Calculated properties

| compound | symmetry | case | method | remark | result |
|---|---|---|---|---|---|
| wurtzite GaN | P63mc | As on N's site next to P on N's site, charge +1, spin 1/2, about C1 symmetry, nucleus: N with 4 Ga at 1.92 to 1.97 Å, 3.32 Å from the atom with the most spin | PBEsol on HSE06 geometries | - | a_iso(¹⁴N) 9.12 MHz; nitrogen-14 anisotropic hyperfine parameter (A∥ − a)/2 3.22 MHz; quadrupolar coupling constant CQ for nitrogen-14 0.28 MHz; net unpaired spin inside the atomic Voronoi polyhedron 0.065 electrons |
| ferroelectric Pca2_1 ZrO2(001) film sandwiched between W(110) electrodes under short-circuit conditions | - | 8 cation planes thick, bcc W strained to fit the film, abrupt single-domain model, polarization counted from cubic fluorite, with 1/2 O added for each outermost cation at its top interface, polarized toward the top interface, at the interface that the polarization points away from | r2SCAN+rVV10 | not checked against measurements | interplanar distance from the film's interfacial cation layer to the nearest electrode plane 2.78 Å; buckling Δz of the first electrode plane 0.24 Å; Bader charge per unit area of the electrode half nearer the interface 3.01 e/nm²; average Bader charge per O atom in the film's outermost O layer -1.26 e; signed distance from the film's outermost cation plane to its outermost oxygen atom (outward positive) 1.39 Å |
| zirconium monocarbide (ZrC) | Fm-3m | cadmium dopant on a zirconium site, chemical potentials bounded by the elemental phases or spontaneous vacancy formation, competing compounds not considered | optB86b-vdW on r2SCAN geometries | not checked against measurements | defect formation energy of dissolved Cd, Zr-rich chemical potentials, bulk Cd reference 6.14 eV; defect formation energy of dissolved Cd, C-rich chemical potentials, bulk Cd reference 4.95 eV |
| hydroxylated wurtzite ZnO(0001), with 5.6 bridging OH per nm² | - | surface O atom (bonded to H and Zn, and to Sn of the adsorbate; donating an H bond to O; 0.6 Å above the adsorbate-free surface's top heavy atom) beside the adsorbed product of the step O-SnMe(NMe2)2* + H2O → O-SnMe(NMe2)(OH)* + HNMe2 (earlier: SnMe(NMe2)3 binds at O-H and loses NMe2 as HNMe2), coverage 0.92 per nm² | r2SCAN+rVV10 | the slab has an unscreened polarization field; the product may have lower forms | bond distance R(O–H) 0.98 Å; bond distance R(O–Zn) 2.04 Å; O(surface)-Sn(adsorbate) bond distance 2.13 Å; donated H-bond length (H···O) 1.94 Å |
| aqueous conversion of [Y(C2H6O7P2)(H2O)7]⁺ (capped square antiprismatic, singlet, ligand bound by 2 phosphoryl O, protonated at alcohol O and phosphoryl O ×2) to [Y(C2H6O7P2)(H2O)6]⁺ (square antiprismatic, singlet, ligand bound by 2 phosphoryl O, protonated at alcohol O and phosphoryl O ×2) | - | balanced by liquid water; ligand, in any protonation state: 1-hydroxyethane-1,1-diphosphonate | ωB97M-V/SMD//B3LYP-D4 with no outer waters | not checked against measurements | standard Gibbs energy change at 25 °C -11.8 kJ mol⁻¹ |
| rhombohedral bismuth(III) telluride | - | iridium dopant on a bismuth site | DD-RSH-CAM | - | nearest-neighbour Ir–Te distance, charge state 0 2.68 Å; Ir displacement from the ideal lattice site, charge state 0 0.32 Å |
| surface reaction SiH3Cl(ad) → SiH3(ad) + Cl(ad) on the Si termination of C54-TiSi2(111) in the presence of 5.9 preadsorbed I atoms per nm² | - | slab area 1.36 × 10⁻¹⁴ cm² per cell | harmonic transition-state theory on optB88-vdW//rev-vdW-DF2 | the same calculation in rev-vdW-DF2 missed its lab check on clean surfaces' barriers; the layer has a lower arrangement that the search missed; the surface itself rearranges; the path may rise further; only an estimate, as no saddle converged | log10(kf/s⁻¹) at 200 °C 3.4; log10(kf/s⁻¹) at 300 °C 4.7; log10(kf/s⁻¹) at 400 °C 5.6; log10 of the reactive sticking coefficient at 300 °C, neglecting site blocking by the layer -6.8 |
| MoP | P-6m2 | Au migration by the vacancy mechanism, on Mo's site, paired with a vacancy of Mo | optB86b-vdW on r2SCAN geometries | not checked against measurements; a structure wasn't relaxed in its final electronic state; a saddle isn't fully relaxed; activation energies built on it missed their lab check | migration energy in the (001) plane 3.90 eV; upper bound on the migration barrier for three-dimensional diffusion 5.50 eV; highest saddle-point energy for solute jumps, relative to the most stable solute–vacancy pair 0.26 eV |